Calculated properties

| formula | symmetry | theory | cell length a [Å] | unit-cell parameter b [Å] | c-axis lattice parameter [Å] |
|---|---|---|---|---|---|
| CdSnPSb | I2_12_12_1 | r²SCAN | 6.172 | 6.298 | 12.32 |
| LaO2 | Immm | r²SCAN | 3.737 | 4.419 | 12.00 |